[HSE06 on r2SCAN+rVV10 geometries] t-Hf0.5Zr0.5O2:Sm (P42/nmc) with 18.8% Sm on the cation sublattice and 4.69% charge-compensating V_O on the O sublattice, fully relaxed, single Hf13Zr13Sm6O61 SQS (remark: not checked against measurements; the tetragonal cell is distorted, and is tetragonal only on average; nearer to cubic than to tetragonal; 4f levels left out): computed band gap (counting any defect levels) = 5.29 eV
[RPBE ΔSCF on r2SCAN+rVV10 geometries] bare, unpassivated (110) NiAl, C atom (in C4F4; bonded to 2 F and C) of reacted hexafluorobutadiene (split into 2 × F (on Al) and C4F4 (on Al and Ni)), 1.08 nm⁻² coverage (remark: its lab check passed, but had no case like this; other products may be lower): core-level C 1s binding energy (from the Fermi level, calibrated to one measured line) = 287.81 eV